Computed values

Task: estimate the r2SCAN meta-GGA result for magnesium nitride (P6₃/mmc).
Answer: lowest zone-centre optic mode frequency (negative when imaginary) 143.3 1/cm

Task: estimate the r2SCAN meta-GGA result for In₃GaAlP₅ (Imm2).
Answer: lowest zone-centre optic mode frequency (negative when imaginary) 59.09 1/cm, lattice thermal conductivity (κxx + κyy + κzz)/3 at 300 K 32.27 W m-1 K-1 and Tr(κL)/3 at 300 K with zero isotopic mass variance 32.59 W m-1 K-1

Q: What does DFT (PBEsol) give for gallium tantalate (Cmmm) (uniaxial strain ∥ [100]: +3%)?
A: The lowest zone-centre optic mode frequency (negative when imaginary) is 117.0 1/cm, the lattice thermal conductivity (κxx + κyy + κzz)/3 at 300 K is 14.72 W m-1 K-1 and the Tr(κL)/3 at 300 K with zero isotopic mass variance is 14.75 W m-1 K-1.

Task: estimate the r²SCAN+D3(BJ) result for ZrTiTe₄ (P2/m) (strained +3.6% in shear between [010] and [100]).
Answer: lowest zone-centre optic mode frequency (negative when imaginary) 76.27 1/cm

Q: What does PET-OMat-S (machine-learned potential) give for VNi₃Se₄ (P4̄3m)?
A: The lowest zone-centre optic mode frequency (negative when imaginary) is 80.62 1/cm.

Task: estimate the GFN1-xTB (tight binding) result for SnGe₃Si₆ (R3m).
Answer: lowest zone-centre optic mode frequency (negative when imaginary) 32.56 1/cm

Q: What does HSE06 hybrid DFT give for BaMnRhP₂ (I4̄m2)?
A: The lowest zone-centre optic mode frequency (negative when imaginary) is 84.43 1/cm.

Q: What does DFT (PBEsol) give for HfGeO4 (I-4m2)?
A: The lowest zone-centre optic mode frequency (negative when imaginary) is 141.3 1/cm, the direction-averaged optical dielectric constant is 4.219, the directionally averaged long-wavelength refractive index is 2.054 and the birefringence (ne − no) is 0.012.

Task: estimate the r2SCAN meta-GGA result for kesterite-type CZTS (+1.2% (001) biaxial strain).
Answer: lowest zone-centre optic mode frequency (negative when imaginary) 76.39 1/cm

Task: estimate the N12 result for Ca₂CN₂Cl₂ (C2/m).
Answer: lowest zone-centre optic mode frequency (negative when imaginary) 126.1 1/cm, direction-averaged optical dielectric constant 3.237 and directionally averaged long-wavelength refractive index 1.799

Q: What does DFT (PBEsol) give for CsCl₂ (C2/m)?
A: The lowest zone-centre optic mode frequency (negative when imaginary) is 20.28 1/cm.

Task: estimate the DFT (PBEsol) result for In₄BPSb₄ (R3m).
Answer: lowest zone-centre optic mode frequency (negative when imaginary) -122.0 1/cm

Task: estimate the DFT (PBEsol) result for Rh₇Al (Fm3̄m).
Answer: lowest zone-centre optic mode frequency (negative when imaginary) 123.5 1/cm

Task: estimate the PET-OMat-S (machine-learned potential) result for TaTi₃Sb₂P₂ (P3m1) (fixed ZrTi₃Sb₂P₂ cell).
Answer: lowest zone-centre optic mode frequency (negative when imaginary) 79.93 1/cm

Task: estimate the PET-OMat-S (machine-learned potential) result for SrPtSi₂ (R3̄m).
Answer: lowest zone-centre optic mode frequency (negative when imaginary) 86.07 1/cm

Q: What does HSE06+D3 give for carbon diselenide (Cmce) (1.5 GPa) (remark: doubtful: two programs disagree under rVV10)?
A: The lowest zone-centre optic mode frequency (negative when imaginary) is 32.98 1/cm.